Calculated properties

At the r2SCAN meta-GGA level, Al₀.₇₅Sc₀.₂₅N in the flat-layer P6_3/mmc-type hexagonal structure (planarity imposed), cation sites 6.25% occupied by Zr and 2.08% vacant for charge neutrality (on a wurtzite-phase (0001) template at -2% epitaxial strain, single quasirandom Al₃₂Sc₁₂Zr₃N₄₈ supercell) (remark: not checked against measurements) shows an energy difference from the wurtzite film, E − E_film(wurtzite) of 328.2 meV per formula unit.

According to r2SCAN+rVV10, layered hexagonal (held flat) AlN with Ca on 16.7% of the cation sites and Zr on 16.7% of the cation sites (clamped to the wurtzite phase's (0001) plane at -2% biaxial strain, one quasi-random Al32Ca8Zr8N48 cell) (remark: not checked against measurements) has an energy difference from the wurtzite film, E − E_film(wurtzite) of 426.4 meV per formula unit.

At the HSE06 on r2SCAN+rVV10 geometries level, magnesium and zirconium co-doped AlN, hexagonal BN-like polymorph with planarity enforced, 16.7% and 16.7% of cation sites respectively (on a wurtzite-phase (0001) template at +2% epitaxial strain, single quasirandom Al₃₂Mg₈Zr₈N₄₈ supercell) (remark: not checked against measurements) shows an energy difference from the wurtzite film, E − E_film(wurtzite) of 136.0 meV per formula unit.

According to HSE06 on r2SCAN+rVV10 geometries, layered hexagonal (held flat) Al₀.₇₅Sc₀.₂₅N with O on 6.25% of anion sites and compensating vacancies on 2.08% of cation sites (on a wurtzite-phase (0001) template at -1% epitaxial strain, single quasirandom Al₃₅Sc₁₂N₄₅O₃ supercell) (remark: not checked against measurements) has an energy difference from the wurtzite film, E − E_film(wurtzite) of 351.8 meV per formula unit.